Simulation summary

reactant complex of the gas-phase abstraction Sc(MeCp)3 + CH3 → Sc(cyclo[C(CH2)CHCHCHCH])(MeCp)2 + CH4, doublet
functional: ωB97X-D3(BJ)
C-H distance (bond that the reaction breaks): 1.10 Å
C-H Mayer bond order (bond that the reaction breaks): 0.94
C-H distance (bond that the reaction forms): 2.80 Å
C-H Mayer bond order (bond that the reaction forms): 0.00

gas-phase abstraction Mo((CH3)3CN)2(N(CH3)2)2 + OH → Mo((CH3)3CN)2(CH3NCH2)(N(CH3)2) + H2O
functional: ωB97X-D3(BJ)
C-H distance (reacting bond in the first reactant): 1.10 Å
C-H Mayer bond order (reacting bond in the first reactant): 0.95
Hirshfeld charge on the Mo in the first reactant: 0.76 e
Hirshfeld charge on the C at the reaction site in the first reactant: -0.07 e

gas-phase [Ni(tmeda)Cl2] + F ⟶ [Ni(CH3N(CH3)CH2CHN(CH3)CH3)Cl2] + HF, tmeda: tetramethylethylenediamine
functional: ωB97X-D3(BJ)
C-H distance (reacting bond in the first reactant): 1.11 Å
C-H Mayer bond order (reacting bond in the first reactant): 0.93
Hirshfeld charge on the Ni in the first reactant: 0.28 e
Hirshfeld charge on the C at the reaction site in the first reactant: -0.02 e

product complex of the gas-phase abstraction Ru(C2H5)Cp(CO)2 + O → Ru(C2H4)Cp(CO)2 + OH, triplet
functional: ωB97X-D3(BJ)
C-H distance (bond that the reaction breaks): 3.58 Å
C-H Mayer bond order (bond that the reaction breaks): 0.00
O-H distance (bond that the reaction forms): 0.96 Å
O-H Mayer bond order (bond that the reaction forms): 0.97

transition state of the gas-phase abstraction Ru(CH2CHCHCH2)(PhEt) + O → Ru(cyclo[C(CH2CH2)CHCHCHCHCH])(CH2CHCHCH2) + OH, triplet path; PhEt: ethylbenzene
functional: ωB97X-V
C-H distance (breaking bond): 1.38 Å
C-H Mayer bond order (breaking bond): 0.48
O-H distance (forming bond): 1.13 Å
O-H Mayer bond order (forming bond): 0.58

transition state of the gas-phase abstraction Pt(CH3)3Cp + CH3 → Pt(CH2)(CH3)2Cp + CH4, doublet path
functional: ωB97X-D3(BJ)
C-H distance (breaking bond): 1.31 Å
C-H Mayer bond order (breaking bond): 0.56
C-H distance (forming bond): 1.39 Å
C-H Mayer bond order (forming bond): 0.50